DFT results

At the HSE06 + one-dimensional multiphonon theory level, the (V_Zn + H_i) complex in indium gallium zinc oxide (InGaZnO4) [P2/m] (ordered cations, spin moment of 1 μB in the +2 charge state and 0 μB in the +1 charge state) (remark: depends on where the coupling is taken; such values missed their lab check badly, and real capture can be far faster) shows a direct multiphonon capture cross-section at 300 K (hole capture at charge +1) of 5.3e-19 cm², a direct multiphonon capture cross-section at 150 K (hole capture at charge +1) of 1.3e-20 cm², a direct multiphonon capture cross-section at 450 K (hole capture at charge +1) of 3.1e-18 cm², a direct multiphonon capture coefficient at 300 K (hole capture at charge +1) of 4.3e-12 cm³/s and an activation energy of the capture cross-section near 300 K (hole capture at charge +1) of 0.13 eV.

According to rev-vdW-DF2//r2SCAN+rVV10, the reaction SiMe3(NMe2) → SiMe3* + NMe2* (dissociative adsorption) on bare monoclinic HfO2(-111) (1.31 nm² cell) (remark: not checked against measurements) has an adsorption energy before reaction (negative if bound) of -1.13 eV, a reaction energy (from the separated reactants to the product) of -1.14 eV and a reaction energy (from the separated reactants to the product, at the best site found) of -1.54 eV.

According to optB88-vdW//rev-vdW-DF2, an adlayer of CH3O on Al-terminated γ-TiAl(110) (1.37 nm² cell) (remark: not checked against measurements; the surface itself rearranges; at best metastable in rev-vdW-DF2; may be far too high, as forms that rebuild the surface were set aside) has a mean formation energy per adsorbate (11.7 per nm², against CH4(g), H2O(g) and H2(g)) of -0.06 eV and a mean formation energy per adsorbate (13.1 per nm², against CH4(g), H2O(g) and H2(g)) of 0.18 eV.

According to transition-state theory on rev-vdW-DF2//r2SCAN+rVV10, the reaction Ru(tmm)(CO)3 → Ru(tmm)(CO)2* + CO* (Ru(tmm)(CO)3 = tricarbonyl(trimethylenemethane)ruthenium) at a full inhibitor layer of butanal (bound by butanal → C4H7O* + ½ H2; 3.8 per nm²), less one molecule per cell, on clean Ru(0001) surface (1.57 nm² supercell, gas pressure 10 Pa) (remark: not checked against measurements; from a constrained structure, not a true saddle; the inhibitors move aside, over an unknown barrier; the top may be a constrained point on the way into the layer; with estimated vibrations) has a log10 of the rate constant of the reaction from the adsorbed state in s⁻¹ (250 °C) of 7.3.